Simulation summary

Task: estimate the PBE result for TaMo3 (R-3m).
Answer: near-Fermi-level density of states (DOS, window half-width ≈ 0.2 eV) 0.466 states/eV per atom and ⟨v_F⟩ 7.294 10⁵ m/s

As measured, ZrFe2 (Fd-3m) has an ordered moment of 1.56 μB (MgCu2 type, for Fe).
Q: What does PBEsol give for C15 ZrFe2?
A: The near-Fermi-level density of states (DOS, window half-width ≈ 0.2 eV) is 0.769 states/eV per atom, the spin polarization ratio near the Fermi energy is -12.59 % and the largest single-site spin moment (m_max) is 1.842 Bohr magnetons.

Q: What does PBE give for LiPdSi2 (Cmcm)?
A: The near-Fermi-level density of states (DOS, window half-width ≈ 0.2 eV) is 0.417 states/eV per atom.

Task: estimate the PBE result for Fe2PtPd (I4/mmm).
Answer: near-Fermi-level density of states (DOS, window half-width ≈ 0.2 eV) 0.673 states/eV per atom, ⟨v_F⟩ 4.185 10⁵ m/s, spin polarization ratio near the Fermi energy -49.65 %, largest single-site spin moment (m_max) 2.953 Bohr magnetons, directionally averaged bare plasma frequency 6.027 eV and basal-plane Drude plasma energy ħω_p 6.163 eV

Q: What does RPBE give for rock-salt HfN (Fm-3m)?
A: The near-Fermi-level density of states (DOS, window half-width ≈ 0.2 eV) is 0.318 states/eV per atom and the ⟨v_F⟩ is 10.46 10⁵ m/s.

Task: estimate the AM05 result for Cu3Au-type HfRh3 (biaxially strained by -1.2% in the (001) plane).
Answer: near-Fermi-level density of states (DOS, window half-width ≈ 0.2 eV) 0.877 states/eV per atom, ⟨v_F⟩ 4.368 10⁵ m/s, strain energy 5.047 meV atom⁻¹ and mean in-plane stress (negative in compression) -4.612 GPa

Task: estimate the PW91 result for a sheet of VHfS2Se2 (uniaxial ε = -1% along the shortest lattice translation).
Answer: near-Fermi-level density of states (DOS, window half-width ≈ 0.2 eV) 0.460 states/eV per atom, spin polarization ratio near the Fermi energy 65.40 % and largest single-site spin moment (m_max) 1.051 Bohr magnetons

Q: What does r2SCAN give for 3R-TaS2 (R3m)?
A: The near-Fermi-level density of states (DOS, window half-width ≈ 0.2 eV) is 0.732 states/eV per atom and the ⟨v_F⟩ is 2.763 10⁵ m/s.

Q: What does WC give for LaZn2 (P6/mmm) (applied [1-100]–[0001] shear of +2.25%)?
A: The near-Fermi-level density of states (DOS, window half-width ≈ 0.2 eV) is 0.823 states/eV per atom and the ⟨v_F⟩ is 4.026 10⁵ m/s.

Q: What does r2SCAN give for NbRu (Cmmm)?
A: The near-Fermi-level density of states (DOS, window half-width ≈ 0.2 eV) is 1.134 states/eV per atom and the ⟨v_F⟩ is 4.722 10⁵ m/s.

Q: What does PBE give for CuO (P42/mmc) (keeping the AgO lattice)?
A: The near-Fermi-level density of states (DOS, window half-width ≈ 0.2 eV) is 0.652 states/eV per atom and the ⟨v_F⟩ is 2.637 10⁵ m/s.

Q: What does PBEsol give for SrZrNi4P4 (C2/m) (-1% biaxial strain in the (100) plane)?
A: The near-Fermi-level density of states (DOS, window half-width ≈ 0.2 eV) is 0.319 states/eV per atom, the strain energy is 2.190 meV atom⁻¹ and the mean in-plane stress (negative in compression) is -2.663 GPa.

Q: What does PBEsol give for ScRh5 (P6/mmm)?
A: The near-Fermi-level density of states (DOS, window half-width ≈ 0.2 eV) is 1.363 states/eV per atom.

Q: What does PBE give for Ir2PdNiGe4 (Pm)?
A: The near-Fermi-level density of states (DOS, window half-width ≈ 0.2 eV) is 0.232 states/eV per atom.

Q: What does PBE give for TaPbSe2 (P-6m2) (under uniaxial strain of -3% in the [11-20] direction)?
A: The near-Fermi-level density of states (DOS, window half-width ≈ 0.2 eV) is 0.403 states/eV per atom and the ⟨v_F⟩ is 5.123 10⁵ m/s.

Q: What does PBEsol give for ScVAs2 (R-3m) (biaxially strained by +0.8% in the (0001) plane)?
A: The near-Fermi-level density of states (DOS, window half-width ≈ 0.2 eV) is 0.956 states/eV per atom, the ⟨v_F⟩ is 2.095 10⁵ m/s, the spin polarization ratio near the Fermi energy is 73.54 %, the largest single-site spin moment (m_max) is 1.593 Bohr magnetons, the strain energy is 1.002 meV atom⁻¹ and the mean in-plane stress (negative in compression) is 1.246 GPa.

Q: What does LDA give for Pt4GeSi (P-6m2)?
A: The near-Fermi-level density of states (DOS, window half-width ≈ 0.2 eV) is 0.446 states/eV per atom.

Task: estimate the PBEsol result for HfTi3CN (Amm2) (under uniaxial strain of -2% in the [100] direction).
Answer: near-Fermi-level density of states (DOS, window half-width ≈ 0.2 eV) 0.563 states/eV per atom, strain energy 6.427 meV atom⁻¹ and uniaxial stress (+ tensile, − compressive) -7.587 GPa

Task: estimate the r2SCAN result for SnGe7 (Pmm2) (remark: doubtful).
Answer: near-Fermi-level density of states (DOS, window half-width ≈ 0.2 eV) 0.013 states/eV per atom

In the lab, WN (phase not stated) shows a Young's modulus of 390 GPa (single crystal).
Q: What does r2SCAN give for δ-WN (P-6m2)?
A: The near-Fermi-level density of states (DOS, window half-width ≈ 0.2 eV) is 0.491 states/eV per atom, the ⟨v_F⟩ is 7.315 10⁵ m/s, the arithmetic mean of the Voigt and Reuss shear moduli is 181.2 GPa, the Hill Young's modulus E_H is 472.4 GPa, the C11 is 683.5 GPa and the C12 is 196.3 GPa.

Q: What does GFN1-xTB (tight binding) give for NbMoS2Se2 (P3m1) (biaxially strained by -1.2% in the (0001) plane)?
A: The near-Fermi-level density of states (DOS, window half-width ≈ 0.2 eV) is 0.758 states/eV per atom, the strain energy is 2.234 meV atom⁻¹ and the mean in-plane stress (negative in compression) is -1.832 GPa.

Q: What does revTPSS give for Mg3O2Te (P-3m1)?
A: The near-Fermi-level density of states (DOS, window half-width ≈ 0.2 eV) is 0.186 states/eV per atom.

Task: estimate the PBE result for PtSeTe (P3m1) (P = 0.5 GPa).
Answer: near-Fermi-level density of states (DOS, window half-width ≈ 0.2 eV) 0.334 states/eV per atom and ⟨v_F⟩ 5.239 10⁵ m/s

Task: estimate the PBEsol result for Ni3Cu3Sn2 (R-3m) (P = 2.5 GPa).
Answer: near-Fermi-level density of states (DOS, window half-width ≈ 0.2 eV) 0.406 states/eV per atom